crystal, system, theory, remark, screening length λ_eff [Å]
a shorted capacitor of polar (Pca21) ZrO2 (001) between Ti-ended TiN(111) electrodes, "8 cation planes thick, rock-salt TiN strained to fit the film, abrupt single-domain model, polarization counted from cubic fluorite, with 1/2 O added for each outermost cation at its top interface, at the bottom electrode", r2SCAN+rVV10, "this method missed its lab check; a band edge is near the Fermi level in r2SCAN+rVV10, so carriers may spill into the film; includes any change in the interface's bonding", 0.061